Simulation summary

## Ta4MoSi3C8 (P3m1), neutral C vacancy (site 1 of 8), 48-atom cell
r2SCAN results
average DOS within approximately ±0.4 eV of the Fermi level: 0.434 states/eV per atom

## AlB2-type ScB₂ (P6/mmm)
mBEEF results
average DOS within approximately ±0.4 eV of the Fermi level: 0.264 states/eV per atom

## SrCuInSe₃(010) surface (P2₁/m), slab thickness = 10.1 Å
PBEsol results
ionization potential: 5.01 eV

## Sn₂Si₉C (P3m1), Co_Si (site 6 of 9), substituted fraction x = 1/27
HSE06 results
average DOS within approximately ±0.4 eV of the Fermi level: 0.149 states/eV per atom

## Zn4Si3GeO12 (P-1)
rigid-ion Morse (force field) results
volume: 8.7 A^3/atom

## ScHfZrZn₃ (I4/mmm)
r2SCAN+SOC results
remark: doubtful: it includes the strain energy of another functional's geometry
ScZr₂Zn₃–ScHf₂Zn₃ mixing energy (P4/mmm endmembers as reference): 0.924 meV atom⁻¹

## Ti2MnIr2NiAl2 (P-4m2), Pt substituting for Ni, 1 in 4
TM results
average DOS within approximately ±0.4 eV of the Fermi level: 0.407 states/eV per atom

## PbSn₂Te₃(100) surface (Immm), slab thickness = 9.0 Å
PBEsol results
surface energy per unit area: 0.28 J m⁻²